GGA-PBEsol gives orthorhombic GaYSc3N5 (space group #44) a harmonic average of the effective mass of holes over crystal directions of 0.419 m0.

v2-sregTM predicts that monoclinic Ta2BaO6 (space group #12) has a harmonic average of the effective mass of holes over crystal directions of 1.378 m0.

GGA-PBEsol gives trigonal GaAgS2 (space group #156) (uniaxial strain ε = +3% along [11-20]) (remark: doubtful) a harmonic average of the effective mass of holes over crystal directions of 0.557 m0.

r²SCAN predicts that tetragonal ScCs2I5 (space group #123) (uniaxial strain ε = -0.75% along [001]) (remark: doubtful) has a harmonic average of the effective mass of holes over crystal directions of 0.923 m0.

mBJ predicts that C16H12N8Se2 (space group P-1) (at 4.5 GPa) (remark: doubtful) has a harmonic average of the effective mass of holes over crystal directions of 3.364 m0.

GGA-PBEsol predicts that Sr4Hf3O10 (space group I4/mmm) (at 10 GPa) has a harmonic average of the effective mass of holes over crystal directions of 1.293 m0.

GGA-PBEsol predicts that monoclinic Al2Ge2O7 (space group #12) (under 9 GPa pressure) (remark: doubtful) has a harmonic average of the effective mass of holes over crystal directions of 1.766 m0.

mTASK predicts that Ga2SeSTe (space group Cc) (remark: doubtful) has a harmonic average of the effective mass of holes over crystal directions of 0.705 m0.

r²SCAN predicts that orthorhombic V2O5 (space group #55) (using the Ta2O5 cell parameters) (remark: doubtful) has a harmonic average of the effective mass of holes over crystal directions of 5.570 m0.

r²SCAN-L gives tetragonal MoBaO4 (space group #141) (remark: doubtful) a harmonic average of the effective mass of holes over crystal directions of 2.804 m0.

GGA-PBEsol predicts that tetragonal ZrSrN2 (space group #122) (under 3 GPa pressure) has a harmonic average of the effective mass of holes over crystal directions of 1.009 m0.

r²SCAN gives tetragonal SrHfO3 (space group I4/mcm) (at 3 GPa) a harmonic average of the effective mass of holes over crystal directions of 2.224 m0.